First-principles data

[rev-vdW-DF2//r2SCAN+rVV10] pristine α-Al2O3(0001), reaction Al(HCOO)3* + 3 H* (on O) → Al vacancy holding 3 H + Al(HCOO)3(g) at a top Al atom (originally bonded to 3 O), simulation cell with a 1.37 nm² cross-section parallel to the surface (remark: not checked against measurements): energy change on desorption of the etch product = 5.68 eV